First-principles data

Task: estimate the DFT-r2SCAN result for VTi4H10 (I4/m, tetragonal).
Answer: volume 7 Å³ per atom

Q: What does DFT-r2SCAN give for Ga9Zn2Mg3 (Immm, orthorhombic)?
A: The volume is 18 Å³ per atom.